| compound | system | method | remark | P_ionic from formal oxidation states [μC/cm2] |
|---|---|---|---|---|
| TiO₂:Y (rutile, 2 Y_Ti + 1 V_O in 12 f.u.) | stress-free Pm cell, most stable ordering found, in the frame of the ideal rutile cell with a ≤ b | PBEsol | not checked against measurements; the rutile cell can't hold a distortion that may lower it; functionals disagree on whether it's polar; the soft mode is very sensitive to the pseudopotentials; the cell is polar, so this may be a frozen ferroelectric's response; its symmetry isn't settled; undoped rutile TiO2 comes out much too soft; includes local shifts around the defects | 9.1 |
| perovskite cell of 4 SrTiO₃ units with 1 of its titanium atoms replaced by hafnium | (001) epilayer with +1% biaxial strain, sp. gr. P1, pseudocubic a ≤ b | r²SCAN+rVV10 | not checked against measurements; for one orientation of the dopants; the cell is polar, so this may be a frozen ferroelectric's response; omits the quantum motion that keeps real SrTiO3 non-polar; includes local shifts around the defects | 16.1 |
| Sr₃Ti₂O₇ member of the Ruddlesden-Popper homologous series | (001) film at +1% biaxial strain, space group Fmm2, the ideal Ruddlesden-Popper cell's axes a ≤ b | PBEsol | not checked against measurements; functionals disagree on whether it's polar; the cell is polar, so this may be a frozen ferroelectric's response; its symmetry isn't settled | 5.0 |
| TiO₂:In (rutile, 2 In_Ti + 1 V_O in 12 f.u.) | stress-free Pm cell, most stable ordering found, in the frame of the ideal rutile cell with a ≤ b | r²SCAN+rVV10 | not checked against measurements; the rutile cell can't hold a distortion that may lower it; the cell is polar, so this may be a frozen ferroelectric's response; undoped rutile TiO2 comes out much too soft; includes local shifts around the defects | 8.1 |
| perovskite SrTiO3 | (110) film clamped to the lattice of LaNiO3, space group Imm2, pseudocubic axes a ≤ b | PBEsol | not checked against measurements; functionals disagree on whether it's polar; the cell is polar, so this may be a frozen ferroelectric's response; omits the quantum motion that keeps real SrTiO3 non-polar | 7.4 |
| perovskite SrTiO3 with 3 Ba for Sr in 4 formula units | lowest arrangement found, (111) film at -2% biaxial strain, space group Pm, pseudocubic axes a ≤ b ≤ c | r²SCAN+rVV10 | not checked against measurements; functionals disagree on how polar it is; for one orientation of the dopants; the cell is polar, so this may be a frozen ferroelectric's response; omits the quantum motion that keeps real SrTiO3 non-polar; includes local shifts around the defects | 16.9 |
| rutile TiO₂–HfO₂ with (110) superlattice ordering | repeat unit of 1 then 3 cation planes, zero applied stress, Pm symmetry, ideal rutile parent-cell axes, a ≤ b | PBEsol | not checked against measurements; the cell is polar, so this may be a frozen ferroelectric's response; undoped rutile TiO2 comes out much too soft | 8.9 |
| perovskite SrTiO3 with 1 Bi for Sr and 1 Li for Sr in 8 formula units | lowest arrangement found, stress-free, space group P4mm, pseudocubic axes a ≤ b ≤ c | PBEsol | not checked against measurements; the cell is polar, so this may be a frozen ferroelectric's response; omits the quantum motion that keeps real SrTiO3 non-polar; includes local shifts around the defects | 38.9 |
| rutile TiO₂–HfO₂ with (100) superlattice ordering | 1 and 1 cation planes in turn, stress-free, space group Cmm2, the ideal rutile cell's axes | PBEsol | not checked against measurements; the cell is polar, so this may be a frozen ferroelectric's response; its symmetry isn't settled; undoped rutile TiO2 comes out much too soft | 22.5 |
| rutile TiO2 with 1 Ba for Ti and 2 interstitial H in 16 formula units | lowest arrangement found, stress-free, space group P1, the ideal rutile cell's axes a ≤ b | LDA | not checked against measurements; the rutile cell is partly reconstructed; the rutile cell can't hold a distortion that may lower it; the cell is polar, so this may be a frozen ferroelectric's response; undoped rutile TiO2 comes out much too soft; includes local shifts around the defects | 15.5 |
| perovskite cell of 8 SrTiO₃ units with 1 of its titanium atoms replaced by hafnium | stress-free, space group R3, pseudocubic axes a ≤ b ≤ c | r²SCAN+rVV10 | not checked against measurements; the cell is polar, so this may be a frozen ferroelectric's response; omits the quantum motion that keeps real SrTiO3 non-polar; includes local shifts around the defects | 14.1 |
| perovskite cell of 8 BaTiO₃ units with 6 of its titanium atoms replaced by zirconium | unstressed P4mm structure, one quasi-random configuration, a ≤ b ≤ c in pseudocubic notation | r²SCAN+rVV10 | not checked against measurements; the cell is polar, so this may be a frozen ferroelectric's response; its symmetry isn't settled; includes local shifts around the defects | 8.0 |
| (Sc, F) co-substituted perovskite SrTiO₃ (1 Sc on Ti sites and 1 F on O sites per 8 formula units) | minimum-energy configuration among those sampled, fully optimized, Cm symmetry, a ≤ b ≤ c in pseudocubic notation | PBEsol | not checked against measurements; the cell is polar, so this may be a frozen ferroelectric's response; omits the quantum motion that keeps real SrTiO3 non-polar; includes local shifts around the defects | 13.3 |
| (La, Sc) co-substituted perovskite SrTiO₃ (4 La on Sr sites and 4 Sc on Ti sites per 8 formula units) | space group P1, single quasi-random configuration, relaxed stress-free cell, referred to pseudocubic axes a ≤ b ≤ c | r²SCAN+rVV10 | not checked against measurements; the cell is polar, so this may be a frozen ferroelectric's response; omits the quantum motion that keeps real SrTiO3 non-polar; includes local shifts around the defects | 10.4 |
| perovskite SrTiO3 with 2 La for Sr and 1 Sr vacancy in 4 formula units | lowest arrangement found, stress-free, space group Amm2, pseudocubic axes a ≤ b ≤ c | LDA | not checked against measurements; the cell is polar, so this may be a frozen ferroelectric's response; omits the quantum motion that keeps real SrTiO3 non-polar; includes local shifts around the defects | 7.0 |
| perovskite cell of 8 SrTiO₃ units with 4 of its strontium atoms replaced by barium | one quasi-random cell, (111) film at +2% biaxial strain, space group Cc, pseudocubic axes a ≤ b ≤ c | r²SCAN+rVV10 | not checked against measurements; for one orientation of the dopants; the cell is polar, so this may be a frozen ferroelectric's response; omits the quantum motion that keeps real SrTiO3 non-polar; includes local shifts around the defects | 26.0 |
| (La, Sc) co-substituted perovskite CaTiO₃ (2 La on Ca sites and 2 Sc on Ti sites per 8 formula units) | space group P1, single quasi-random configuration, relaxed stress-free cell, referred to pseudocubic axes a ≤ b ≤ c | LDA | not checked against measurements; the perovskite cell's tilts and polarity may come from its cation order; functionals disagree on how polar it is; the cell is polar, so this may be a frozen ferroelectric's response; includes local shifts around the defects | 3.8 |
| RbTaO₃ crystallized in a perovskite lattice | stress-free, space group Amm2, pseudocubic axes a ≤ b ≤ c | PBEsol | not checked against measurements; functionals disagree on whether it's polar; the cell is polar, so this may be a frozen ferroelectric's response; its symmetry isn't settled; one mode may be slightly unstable; the soft mode is very sensitive to the pseudopotentials | 12.2 |
| (Ga, F) co-substituted perovskite BaTiO₃ (1 Ga on Ti sites and 1 F on O sites per 8 formula units) | minimum-energy configuration among those sampled, fully optimized, Cm symmetry, a ≤ b ≤ c in pseudocubic notation | PBEsol | not checked against measurements; the cell is polar, so this may be a frozen ferroelectric's response; includes local shifts around the defects | 18.7 |
| (N, F) co-doped rutile TiO₂ with 1 N and 1 F on O sites in 16 formula units | lowest arrangement found, stress-free, space group Fmm2, the ideal rutile cell's axes a ≤ b | r²SCAN+rVV10 | not checked against measurements; functionals disagree on how polar it is; the cell is polar, so this may be a frozen ferroelectric's response; undoped rutile TiO2 comes out much too soft; includes local shifts around the defects | 2.4 |
| perovskite (BaTiO₃)_8 cell with Y occupying 2 of the Ba positions and 1 more left vacant | lowest-energy config. found, stress = 0, SG P4mm, pseudocubic a ≤ b ≤ c | r²SCAN+rVV10 | not checked against measurements; functionals give different forms of the perovskite cell; the cell is polar, so this may be a frozen ferroelectric's response; includes local shifts around the defects | 52.9 |
| rs-MgO (16-f.u. supercell, 4 Mg replaced with Sr) | one fully relaxed SQS supercell, Cm symmetry, a_pc ≤ b_pc ≤ c_pc | PBEsol | not checked against measurements; the cell is polar, so this may be a frozen ferroelectric's response; its symmetry isn't settled; includes local shifts around the defects | 6.3 |
| (Al, F) co-substituted perovskite SrTiO₃ (1 Al on Ti sites and 1 F on O sites per 4 formula units) | minimum-energy configuration among those sampled, fully optimized, P4 symmetry, a ≤ b ≤ c in pseudocubic notation | PBEsol | not checked against measurements; the cell is polar, so this may be a frozen ferroelectric's response; omits the quantum motion that keeps real SrTiO3 non-polar; includes local shifts around the defects | 10.7 |
| TiO₂:Al (rutile, 2 Al_Ti + 1 V_O in 16 f.u.) | epitaxial (110) film at a biaxial strain of +1%, most stable of the arrangements tested, Cm phase, in the ideal rutile frame with a ≤ b | PBEsol | not checked against measurements; the rutile cell can't hold a distortion that may lower it; for one orientation of the dopants; the cell is polar, so this may be a frozen ferroelectric's response; undoped rutile TiO2 comes out much too soft; includes local shifts around the defects | 13.6 |
| perovskite BaTiO3 | (110) film at 0% biaxial strain, space group R3m, pseudocubic axes a ≤ b | LDA | not checked against measurements; the cell is polar, so this may be a frozen ferroelectric's response | 17.7 |
| perovskite SrTiO₃/BaTiO₃ (110) superlattice | 3 and 1 cation planes in turn, stress-free, space group Pm, pseudocubic axes a ≤ b | r²SCAN+rVV10 | not checked against measurements; functionals disagree on how polar it is; the cell is polar, so this may be a frozen ferroelectric's response; omits the quantum motion that keeps real SrTiO3 non-polar | 14.5 |
| W-substituted SrTiO₃ perovskite (1 W replacing Ti, 1 Sr vacancy, 4-f.u. cell) | minimum-energy configuration among those sampled, fully optimized, P1 symmetry, a ≤ b ≤ c in pseudocubic notation | r²SCAN+rVV10 | not checked against measurements; the cell is polar, so this may be a frozen ferroelectric's response; omits the quantum motion that keeps real SrTiO3 non-polar; includes local shifts around the defects | 17.7 |
| KNbO₃ crystallized in a perovskite lattice | (001) layer biaxially strained by -2%, P4mm space group, pseudocubic a axis no longer than b | PBEsol | not checked against measurements; the cell is polar, so this may be a frozen ferroelectric's response | 29.5 |
| rutile TiO₂–HfO₂ with (100) superlattice ordering | 5/1 cation-layer sequence, stress-free, sp. gr. P2/m, ideal rutile axis convention | LDA | not checked against measurements; the rutile cell can't hold a distortion that may lower it; functionals disagree on whether it's polar; undoped rutile TiO2 comes out much too soft | 0.0 |
| Ruddlesden-Popper Sr5Ti4O13 | (001) film at 0% biaxial strain, space group Ccc2, the ideal Ruddlesden-Popper cell's axes a ≤ b | PBEsol | not checked against measurements; functionals disagree on whether it's polar; the cell is polar, so this may be a frozen ferroelectric's response | 2.6 |
| perovskite BaTiO3 with 7 Zr for Ti in 8 formula units | one quasi-random cell, stress-free, space group P1, pseudocubic axes a ≤ b ≤ c | PBEsol | not checked against measurements; functionals disagree on whether it's polar; the cell is polar, so this may be a frozen ferroelectric's response; includes local shifts around the defects | 3.5 |
| W-substituted SrTiO₃ perovskite (1 W replacing Ti, 1 Sr vacancy, 8-f.u. cell) | lowest arrangement found, stress-free, space group R3, pseudocubic axes a ≤ b ≤ c | PBEsol | not checked against measurements; the cell is polar, so this may be a frozen ferroelectric's response; omits the quantum motion that keeps real SrTiO3 non-polar; includes local shifts around the defects | 14.6 |